PtSe$_2$/PtS$_2$ van der Waals heterostructure; r2SCAN+rVV10 with HSE06 band edges; barrier height for electrons going from PtS$_2$ to PtSe$_2$ 0.110 eV
P3m1 CuScS2(11-20) on P4/nmm SrTiN2(001); r2SCAN+rVV10 with HSE06 band edges; barrier height for holes going from CuScS$_2$ to SrTiN$_2$ 0.415 eV; barrier height for electrons going from SrTiN$_2$ to CuScS$_2$ 0.346 eV
Mo(110)/ZrO$_2$(110) (polar orthorhombic hafnia structure) stack; r2SCAN+rVV10 with HSE06 band edges; n-type barrier height 1.58 eV
Ru(11$\bar{2}$0)–monolayer MoSi$_2$N$_4$ interface; r2SCAN+rVV10 with HSE06 band edges (remark: this method failed a lab check: a barrier's change between two contacts, against spectra); n-type barrier height 0.0758 eV; p-type barrier height 2.30 eV
I4/mmm VNi$_3$(101)/Fd$\bar{3}$m La$_2$Hf$_2$O$_7$(110) stack; r2SCAN+rVV10 (remark: this method failed a lab check: work of separation); work of separation W$_{sep}$ 1.59 J/m^2
Pnma CaTiO3(010) on I4/mcm Ba3SiO5(110), fit 2; r2SCAN+rVV10 with HSE06 band edges; barrier height for holes going from CaTiO$_3$ to Ba$_3$SiO$_5$ -0.763 eV; barrier height for electrons going from Ba$_3$SiO$_5$ to CaTiO$_3$ -1.78 eV
In0.5Al0.4375Ga0.0625As/In0.5Al0.4375Ga0.0625As0.875Sb0.125 on InP(001); HSE06 + SOC; barrier height for electrons going from In$_{0.5}$Al$_{0.4375}$Ga$_{0.0625}$As to In$_{0.5}$Al$_{0.4375}$Ga$_{0.0625}$As$_{0.875}$Sb$_{0.125}$ -0.0141 eV; barrier height for holes going from In$_{0.5}$Al$_{0.4375}$Ga$_{0.0625}$As to In$_{0.5}$Al$_{0.4375}$Ga$_{0.0625}$As$_{0.875}$Sb$_{0.125}$ -0.214 eV; calculated band gap E$_g$ of In$_{0.5}$Al$_{0.4375}$Ga$_{0.0625}$As 1.30 eV; calculated band gap E$_g$ of In$_{0.5}$Al$_{0.4375}$Ga$_{0.0625}$As$_{0.875}$Sb$_{0.125}$ 1.07 eV
GaSe/PdS$_2$ van der Waals heterostructure; r2SCAN+rVV10; interlayer binding energy per unit area 13.7 meV/Å²; interlayer distance 3.36 Å; interfacial dipole step ΔV -0.0380 eV
monolayer MoSSe (S side down) on TiN(110); r2SCAN+rVV10 with HSE06 band edges (remark: this method failed a lab check: a barrier's change between two contacts, against spectra); n-type barrier height 0.299 eV; p-type barrier height 1.65 eV
Mg$_3$Se$_2$S (space group Cc, No. 9); HSE06; minimum direct CB1–CB2 splitting near the CBM (HSE06, up to 5 eV) 1.58 eV
P6$_3$/mmc MoS$_2$(0001)/Pnma SrZnO$_2$(100) heterojunction; r2SCAN+rVV10 with HSE06 band edges; barrier height for holes going from MoS$_2$ to SrZnO$_2$ -0.219 eV; barrier height for electrons going from SrZnO$_2$ to MoS$_2$ -2.63 eV
F$\bar{4}$3m GaSb(110)/P4$_2$/nmc HfO$_2$(100) stack, lattice match 3; r2SCAN+rVV10; work of separation W$_{sep}$ 0.602 J/m^2; minimum atom–atom distance between film and substrate 1.82 Å; interface dipole barrier 1.21 eV
R$\bar{3}$m RbHoO$_2$(0001)/Fm$\bar{3}$m CaF$_2$(111) stack, lattice match 2; r2SCAN+rVV10; work of separation W$_{sep}$ 0.155 J/m^2; minimum atom–atom distance between film and substrate 3.23 Å; interface dipole barrier -0.174 eV
Pnnm CaBr$_2$(010)/Pm$\bar{3}$m SrTiO$_3$(110) stack; r2SCAN+rVV10; work of separation W$_{sep}$ 0.941 J/m^2; minimum atom–atom distance between film and substrate 2.18 Å; interface dipole barrier 1.43 eV
P6$_3$/mmc LiNbO$_2$(0001)/I$\bar{4}$2d CuInSe$_2$(103) heterojunction; r2SCAN+rVV10 with HSE06 band edges; barrier height for holes going from LiNbO$_2$ to CuInSe$_2$ 0.207 eV; barrier height for electrons going from CuInSe$_2$ to LiNbO$_2$ 1.82 eV
YGe(001) deposited on copper zinc germanium sulfide (110); r2SCAN+rVV10 with HSE06 band edges (remark: this method failed a lab check: a barrier's change between two metals on one substrate); n-type barrier height 0.0784 eV; p-type barrier height 1.58 eV